DFT results

Compound & Symmetry & System & expt. & Method & Work function φ [eV] \\
\hline
Cr2Al (001) & I4/mmm & Cr-terminated, with Cr beneath & - & r2SCAN & 3.68 \\
LaRh (010) & Cmcm & La-terminated, with Rh beneath & - & r2SCAN & 2.75 \\
Y2IrAgC (110) & P4/mmm & IrAgC-terminated, with 2 Y beneath & - & r2SCAN & 4.77 \\
SrAg2Si2 (001) & I4/mmm & terminated by half a plane of Ag, with Si beneath & - & r2SCAN & 3.99 \\
rock salt indium arsenide (111) & Fm-3m & terminated by half a plane of As, with In beneath & InAs (zincblende, F-43m): work function = 4.55 eV & r2SCAN & 5.14 \\
Pt5GaP (101) & P4/mmm & Pt-terminated, with Pt and GaP beneath & - & r2SCAN & 4.95 \\
C11b Zr2Cu (110) & - & Zr2Cu-terminated, with Zr2Cu beneath & - & r2SCAN & 3.84 \\
Nb5Si3 (pentaniobium trisilicide) & I4/mcm & (112) facet, Si-terminated, with 2 Nb beneath & - & r2SCAN & 4.29 \\
PuSn3 (111) & Pm-3m & PuSn3-terminated, with PuSn3 beneath & - & r2SCAN & 3.88 \\
Sr3YMg4 (101) & P4/mmm & Sr-terminated, with Mg and Y beneath & - & r2SCAN & 2.84 \\
Ca2AgSi3 (001) & Fmmm & terminated by half a plane of Ca, with AgSi beneath & - & r2SCAN & 2.87 \\
TiW7 & Im-3m & (100) surface, ending in TiW3 over 4 W & - & r2SCAN & 3.92 \\
Zr2Cr4Si5 & Ibam & (110) surface, ending in Si over Si and 3 Cr & - & r2SCAN & 4.92 \\
Cu3Sn & Cmcm & (010) surface, ending in Sn over Cu, 2 Cu, 2 Cu, Cu, Sn, Sn and Cu & - & r2SCAN & 4.51 \\
Th3P4-type La3Te4 (211) & - & Te-terminated, with La beneath & - & r²SCAN+rVV10 & 3.39 \\
La2Ni4GaP3 (100) & P-4m2 & LaNi2P2-terminated, with LaNi2GaP beneath & - & r2SCAN & 3.69 \\
SrCa3Mg8 & R3m & (0001) surface, ending in Sr over Mg & - & r2SCAN & 2.73 \\
fct CoPt (001) & - & Pt-terminated, with Co beneath & - & r2SCAN & 5.16 \\
YCuIn (10-10) & P-62m & terminated by half a plane of YCuIn, with In beneath & - & r2SCAN & 3.91 \\
Ag3SnSe2S2 (20-1) & C2 & terminated by half a plane of Ag, with S beneath & - & r²SCAN+rVV10 & 5.88 \\
TiNb3S6 & P6322 & (10-11) surface, ending in S over S, Nb, S, S, Nb, S and Ti & - & r2SCAN & 4.76 \\
YbRh2Si2 (ytterbium rhodium silicide) & I4/mmm & (001) facet, Yb-terminated, with Si beneath & - & r2SCAN & 2.83 \\
cubic strontium molybdate(IV) & - & (210) facet, SrO-terminated, with MoO2 beneath & - & r2SCAN & 2.66 \\
BaMg4Zn & Pmma & (101) surface, ending in half a plane of Mg over Ba & - & r2SCAN & 2.87 \\
Y3Ru4Al12 & P63/mmc & (10-10) surface, ending in 2 Y over 4 Al & - & r2SCAN & 3.33 \\
antiperovskite Mn3PdN (100) & Pm-3m & Mn2N-terminated, with MnPd beneath & - & r2SCAN & 3.65 \\
La3Y4S8 (110) & C2/m & terminated by 4 S, with LaY3 beneath & - & r2SCAN & 5.53 \\
Zr6TiBi2 (11-20) & P-62m & Zr-terminated, with 2 Zr beneath & - & r2SCAN & 3.23 \\
La3NiSi3 (011) & Imm2 & La-terminated, with Si and Ni beneath & - & r2SCAN & 2.81 \\
ordered Zr0.75Ti0.25N (01-12) & R-3m & terminated by half a plane of N, with half a plane of Zr, half a plane of N and ZrTi beneath & - & r2SCAN & 3.19 \\
SnNb5Se8 (201) & C2/m & Sn-terminated, with Se beneath & - & r2SCAN & 4.00 \\
Ag2MnCr2Se6 (001) & C2/m & terminated by half a plane of Ag, with 3 Se beneath & - & r2SCAN & 4.04 \\